{"formula": "the gas-phase reaction Si(OiPr)4 + H2S → Si(OiPr)3(SH) + iPrOH", "xc": "transition-state theory on PBE0-D3(BJ)", "remark": "not checked against measurements; the barrier from the reactants' complex may be much higher", "log10 of the rate per molecule in s⁻¹ under 100 Pa of the co-reactant (200 °C)": -10.9, "log10 of the rate per molecule in s⁻¹ under 100 Pa of the co-reactant (300 °C)": -8.7, "log10 of the rate per molecule in s⁻¹ under 100 Pa of the co-reactant (400 °C)": -7.1}
{"formula": "methylated amorphous SiO2 (a model of SiOCH), with 2.8 Si-CH3 and 1.4 OH per nm²", "case": "methanethiol adsorbed, 1.45 nm² cell, gas at 10 Pa", "xc": "transition-state theory on ωB97M-V//r²SCAN+rVV10", "remark": "not checked against measurements; one patch of a glass that a learned potential made; the slab may have a lower form", "log10 of the equilibrium fractional coverage by the intact molecule, ignoring reactions (250 °C)": -6.9}
{"formula": "clean W(110)", "case": "MoCl5 adsorbed on a full inhibitor layer of diethyl sulfide (bound by Et2S → C2H5S* + C2H5*; 2.7 per nm²), less one molecule per cell,, simulation cell cross-section 1.48 nm²", "xc": "rev-vdW-DF2//r²SCAN+rVV10", "remark": "not checked against measurements; the inhibitors move aside, over an unknown barrier", "molecular adsorption energy (negative if bound) [eV]": -5.61}
{"formula": "(2×2)-O_hcp/Ru(0001) at θ_O = 0.25", "case": "C atom (bonded to H and 2 C; one of 5 alike) of intact adsorbed aniline, θ = 0.99 nm⁻²", "xc": "r²SCAN ΔSCF on r²SCAN+rVV10 geometries", "remark": "its lab check passed, but had no case like this", "core-level C 1s binding energy (from the Fermi level, calibrated to one measured line) [eV]": 284.34}
{"formula": "a single Ta adatom on graphene", "xc": "PBEsol", "remark": "the same calculation in r2SCAN+rVV10 missed its lab check on barriers", "hopping diffusion barrier in the easiest direction [eV]": 0.755}
{"formula": "amorphous Al₂O₃ with 7.2×10¹⁴ OH/cm²", "case": "MoOCl4 adsorbed on a full inhibitor layer of bis(dimethylamino)dimethylsilane (bound by SiMe2(NMe2)2 + H* → SiC4H12N* + C2H7N; 1.8 per nm²), simulation cell cross-section 1.11 nm²", "xc": "transition-state theory on rev-vdW-DF2//r²SCAN+rVV10", "remark": "not checked against measurements; one patch of a glass that a learned potential made; the slab has a lower form; with estimated vibrations", "Arrhenius activation energy of molecular desorption (400 °C) [eV]": 0.53, "log10 of the rate constant of molecular desorption in s⁻¹ (250 °C)": 11.4, "log10 of the rate constant of molecular desorption in s⁻¹ (400 °C)": 12.6}
{"formula": "non-crystalline In–Ga–Zn oxide with [In]:[Ga]:[Zn] = 2:1:1", "case": "In atom (neighbours O at 2.06, 2.11, 2.12 and 2.24 Å; H at 1.81 Å; nearest metal Ga at 3.04 Å; 1.81 Å from the defect) at an O vacancy holding two H (charge +2; as one H on metal and a hydroxyl; the missing O was bonded to 3 In; nearest metals In at 1.9 Å, In at 2.1 Å, In at 2.3 Å, In at 3.1 Å and Ga at 3.3 Å)", "xc": "HSE06 ΔSCF on r²SCAN geometries", "remark": "not checked against measurements; a learned potential made the glass; without the cell's charged background, about 0.2 eV higher per unit of positive charge", "core-level In 3d binding-energy shift (relative to its element's mean in the defect-free film) [eV]": 0.35}
{"formula": "bond-breaking step that turns adsorbed CH₃Cl into adsorbed CH₃ plus chlorine adatom on Al/Rh-terminated RhAl(110)", "xc": "harmonic transition-state theory on r²SCAN+rVV10//rev-vdW-DF2", "remark": "the same calculation in rev-vdW-DF2 missed its lab check on barriers", "log10 of the forward rate constant in s⁻¹ (200 °C)": 7.0, "log10 of the forward rate constant in s⁻¹ (300 °C)": 8.2, "log10 of the forward rate constant in s⁻¹ (400 °C)": 9.0, "log10 of the backward rate constant in s⁻¹ (300 °C, per site at unit coverages)": -3.2, "log10 of the reaction probability per collision from the gas (300 °C)": -2.0}